DFT-PBEsol run on Ga3PAs2 [P3m1], P3m1 ordering, 33% unlike pairs finished: cell volume per atom = 21.8 Å³ per atom
DFT-r2SCAN run on In3V2As3 [R32] finished: net magnetization = 0.56 μ_B/atom
DFT-PBE run on MnFeAlAs [P21], +2% uniaxial strain along [100] finished: net magnetization = 0.77 μ_B/atom
DFT-PBEsol run on Sc3InAlN5 [I4mm], +3% equibiaxial strain in (110) finished: lattice parameter along the a axis = 3.170 Å, lattice parameter c = 22.90 Å, mass per unit volume = 5.009 g cm⁻³, avg. NN distance rNN = 2.136 Å, shortest N–neighbor distance in the first coordination shell = 2.053 Å, maximum first-shell N–neighbour separation r_max = 2.545 Å
DFT-PBEsol run on NaCdSb [Pnma] finished: cell volume per atom = 26.3 Å³ per atom
DFT-PBEsol run on titanium orthosilicate [C2], under 4 GPa pressure (remark: doubtful) finished: reciprocal of the direction-averaged inverse hole effective mass = 3.136 m_e
DFT-PBEsol run on YScN2 [P4/mmm] (remark: without LO-TO splitting) finished: highest phonon wavenumber at q = 0 (without LO–TO splitting) = 530 cm^-1
PET-OMat-S+D3(BJ) (machine-learned potential) run on beta-silicon nitride [P63/m], -1% equibiaxial strain in (10-10) finished: ΔE vs. the undeformed cell = 3.063 meV/atom, average in-plane stress (tensile positive) = -4.782 GPa
DFT-PBE run on V3CdN [Pm-3m] finished: cell volume per atom = 13.0 Å³ per atom
DFT-HSE06 run on Ruddlesden–Popper Sr2FeO3F, +1% equibiaxial strain in (001) finished: net magnetization = 0.71 μ_B/atom
PBE+U run on LiRh3Co2O8 [R3m] finished: net magnetization = 0.14 μ_B/atom
PBE+D3(BJ) run on 1T-tin diselenide, -3% equibiaxial strain in (0001) finished: ΔE vs. the undeformed cell = 17.84 meV/atom, average in-plane stress (tensile positive) = -3.912 GPa
revPBE run on CoAg [P-6m2], AFM stacking of FM (0001) layers (remark: doubtful: it includes the strain energy of another functional's geometry) finished: energy relative to the ferromagnetically initialized state = 22.61 meV per Co atom
DFT (LDA) run on Na2Au2SeTe [P4mm] finished: theoretical energy gap = 0.00 eV
DFT-PBE run on Cd3Hg2S3Se2 [R3m], -1% equibiaxial strain in (0001) finished: cell volume per atom = 27.5 Å³ per atom
PET-OMat-S (machine-learned potential) run on Ga2AlAs3 [Imm2], +1.6% [010] uniaxial strain finished: min. optical phonon freq. at Γ (imag. as negative) = 76.56 cm^-1
DFT-r2SCAN run on Ca2LaTaO6 [I4/m] finished: theoretical energy gap = 4.01 eV
PET-OMat-S (machine-learned potential) run on GeAlAsSe [P4/mmm] (remark: without LO-TO splitting) finished: highest phonon wavenumber at q = 0 (without LO–TO splitting) = 148 cm^-1
rigid-ion Morse (force field) run on SnGeSiO6 [P2] finished: min. optical phonon freq. at Γ (imag. as negative) = -38.60 cm^-1
rev-vdW-DF2 run on H2SO3 [P1] (remark: doubtful) finished: reciprocal of the direction-averaged inverse hole effective mass = 3.495 m_e
DFT-PBE run on Sr2BiTaO6 [P4/mmm] finished: electronic DOS in a window of about ±0.2 eV centered on the Fermi energy = 0.109 states/eV per atom
DFT-PBEsol run on In3AlGa2P6 [P31m], +2% equibiaxial strain in (0001) (remark: doubtful) finished: mean clamped-ion dielectric constant = 10.49, static refractive index n(0) averaged over directions = 3.240
DFT-PBEsol run on Ti3VC4 [Pm-3m] finished: theoretical energy gap = 0.00 eV
DFT-PBE run on SrAl2HfO6 [Imm2] finished: average electron effective mass = 1.20 m_e